Computed values

## Na2Sc2Sb2O (I4/mmm)
r²SCAN results
Sc-3d N(E$_F$) per eV per Sc atom: 0.050
Sb-5s N(E$_F$) per eV per Sb atom: 0.00
Sb-5p N(E$_F$) per eV per Sb atom: 0.10
O-2p N(E$_F$) per eV per O atom: 0.009

## KAuF4 (I4/mcm)
r2SCAN shifted to the HSE06 gap results
real part of the refractive index at 589 nm with the electric field perpendicular to c: 1.55
refractive index n$_c$ at 589 nm: 1.64

## Zn$_3$Ga$_2$Cr$_{12}$S$_{24}$ (I-4m2, No. 119)
r2SCAN shifted to the HSE06 gap results
long-wavelength index of refraction: 2.83
high-frequency dielectric constant ε$_∞$: 7.99
refractive index at 589 nm: 3.24
Δn (long-wavelength limit): 0.009
double refraction for 589 nm light: 0.046
direct optical absorption onset E$_{onset}$ at 1 μm⁻¹: 2.17 eV

## CaAg10In2 (Fmmm)
r²SCAN results
bulk resistivity times mean free path along the axis where the product is largest: 17.0 ×10⁻¹⁶ Ω m²

## Rb$_2$Sn$_2$O$_3$ (R-3m, No. 166)
r²SCAN results
m$_e$* in the ab plane: 0.42 mₑ
electron effective mass m$_e$* along the c direction: 0.62 mₑ

## CuAuSn$_3$ (P-1, No. 2)
r²SCAN results
plasma frequency: 6.73 eV
rms band velocity at the Fermi level: 9.54 ×10⁵ m/s
ρλ: 10.9 ×10⁻¹⁶ Ω m²
minimum plasma frequency: 5.95 eV
highest plasma frequency ω$_p$ in any direction: 7.19 eV
ρ$_{0λ}$ along the best axis: 9.80 ×10⁻¹⁶ Ω m²

## Ba$_2$PN$_3$ (P-1, No. 2)
HSE06 results
computed VBM–CBM gap: 2.91 eV

## Ti$_4$PdBi (C2/m, No. 12)
r²SCAN results
g(E$_F$): 0.87 per eV per atom

## CeCl6TlV (#163)
HSE06 results
computed minimum vertical gap between the valence and conduction bands: 3.77 eV

## CoNi9Ga2 (P4/mmm)
r²SCAN results
⟨V$_{Bader}$⟩(Co): 10.3 Å³
⟨V$_{Bader}$⟩(Ni): 11.0 Å³
⟨V$_{Bader}$⟩(Ga): 10.9 Å³

## AgPbH$_2$Cl$_8$ (P-1, No. 2)
r2SCAN+rVV10 results
electron density-of-states effective mass: 12 mₑ
effective density of states for electrons at T = 300 K: 1.1e+21 cm^-3
energy separation to the next conduction band of the same spin: 0.64 eV
hole effective mass m$_h$*: 8.6 mₑ
valence band DOS mass: 12 mₑ
effective density of states in the valence band at 300 K: 1.1e+21 cm^-3

## CsZnMoF6 (Imma)
r2SCAN+U results
effective hole mass parallel to b: 1.5 mₑ
m$_h$* along a: 21 mₑ

## LaOs$_2$B$_2$ (Fddd, No. 70)
r²SCAN results
first-neighbor distance r(Os–B): 2.11 Å
first-neighbor distance r(La–B): 2.93 Å

## NaV$_3$Br$_8$ (R-3m, No. 166)
r2SCAN+U+rVV10 results
g(E$_F$): 0.34 per eV per atom

## CaInF$_5$ (C2/c, No. 15)
r²SCAN results
principal EFG component V$_{zz}$ at the Ca site: -3.07 ×10²¹ V/m²
EFG asymmetry parameter η at the Ca site: 0.07
magnitude of the Ca quadrupole coupling constant: 3.03 MHz
highest zero-field quadrupole resonance frequency of the Ca nuclei: 0.648 MHz
principal EFG component V$_{zz}$ at the In site: 10.6 ×10²¹ V/m²
EFG asymmetry parameter η at the In site: 0.59

## SrGeF$_6$ (strontium hexafluorogermanate) (R-3m, No. 166)
r²SCAN results
electron density-of-states effective mass: 0.59 mₑ
effective density of states for electrons at T = 300 K: 1.1e+19 cm^-3
energy separation to the next conduction band: 4.13 eV
hole effective mass m$_h$*: 2.9 mₑ
valence band DOS mass: 3.4 mₑ
effective density of states in the valence band at 300 K: 1.6e+20 cm^-3

## ScRhPdCu (Pmmm, No. 47)
r²SCAN results
absorption cross section per unit volume of a small sphere in water from 400 to 700 nm: 9.4 μm²/μm³
absorption cross section per unit volume of a small sphere in water from 700 to 1350 nm: 4.9 μm²/μm³

## Ba$_2$AuAs$_3$ (Fmmm, No. 69)
r2SCAN+rVV10 results
real permittivity ε′ at 633 nm: 7.7
imaginary part of the dielectric function at 633 nm: 15

## Li$_8$PdO$_6$ (R-3, No. 148)
r²SCAN results
⟨V$_{Bader}$⟩(Li): 2.8 Å³
⟨V$_{Bader}$⟩(Pd): 11.2 Å³
⟨V$_{Bader}$⟩(O): 15.1 Å³

## SbOCl (antimony chloride oxide) (P2$_1$/c, No. 14)
r²SCAN results
elastic stiffness C46: 1.5 GPa

## TlCaPS$_4$ (P2$_1$/m, No. 11)
r2SCAN+rVV10 results
effective mass of electrons along the ab-plane normal: 0.48 mₑ
m$_e$* along a: 0.74 mₑ
effective electron mass in the b direction: 0.81 mₑ

## Ni$_2$Cu$_8$Zn (C2/m, No. 12)
r²SCAN results
ε″ (interband, 3 eV): 9.0
ε″ (interband, 5 eV): 7.9

## Sr$_3$YCoO$_6$ (R-3c, No. 167)
r2SCAN+U results
effective hole mass parallel to the ab plane: 2.8 mₑ
hole eff. mass (c direction): 2.8 mₑ

## Rb$_2$PbBr$_4$ (Pbam, No. 55)
r2SCAN+rVV10 results
effective hole mass parallel to b: 0.74 mₑ
m$_h$* along a: 2.0 mₑ
hole eff. mass (c direction): 2.5 mₑ